According to r²SCAN, NaGdNiH6 (space group F-43m, no. 216) has a net magnetization of 0.00 μB per atom.